Computed values

Formula; Symmetry; System; Theory; Root-mean-square displacement of Zr along one axis at 0 K by HSE06 [Å]; Root-mean-square displacement of Zr along one axis at 298 K by HSE06 [Å]
NbZrPbTlO6; No. 160; element: Zr; harmonic phonons in HSE06 (as a correction to r²SCAN's); 0.0337; 0.071